Simulation summary

- hexagonal Ru3Rh (P63/mmc), (10-10) slab: r²SCAN electron work function 4.9 eV
- Sr2Pd3Bi4 (I4/mmm): r²SCAN ΔEf -0.7 eV atom⁻¹
- hexagonal NdTb (P-6m2): r²SCAN (remark: 4f moments left out) total magnetic moment per atom 0.0 μB per atom
- CdGa4Sb4Se (R3m): AMSET (on HSE06's bands) photodiode electron mobility μn 7299.1 cm²/(V s), mobility μp of holes in the photodiode material 1046.8 cm²/(V s)
- PrGeO (R-3m): r²SCAN+rVV10 ρ 6.49 g cm⁻³, formation energy with respect to competing phases -16 meV atom⁻¹
- tetragonal TaNbSe (P4/nmm): Ziman's formula (on r²SCAN's electron-phonon coupling, with PBEsol's spin-orbit correction) r2SCAN phonon-limited temperature coefficient of resistivity α at room temperature with any correction for spin-orbit coupling 0.358 % per K
- Hf5Al3C (P63/mcm), (11-22) surface: r²SCAN E_surf 2.0 J/m²
- orthorhombic K2Ag5In4 (Fmmm): r²SCAN incompressibility 38 GPa
- monoclinic Tl2Nb3Cl9 (C2/m): a photodiode's simulation (drift-diffusion, with HSE06's gap and AMSET on r²SCAN's bands) bandwidth (BW) as a photodiode 0.03 GHz, bandwidth-efficiency product 0.03 GHz, J_sat 1.5 A/cm², QE at 355 nm 100 %
- monoclinic trirutile CrTa2O6, gap: HSE06, wavelength: 193, thickness: 500: r²SCAN+U with independent particles and HSE06's gap polarization-dependent absorption edge shift 0.08 eV, α(193 nm) 69.19 per μm, maximum theoretical power conversion efficiency (PCE) of a solar absorber layer 500 nm thick 25.8 %, electronic contribution to the relative permittivity at the independent-particle level 6.76
- rhombohedral Pt3ZnB (R-3m): r²SCAN room-temperature resistivity 35 μΩ cm
- LiCaPb (P-6m2), (0001) surface: r²SCAN E_surf 0.6 J/m²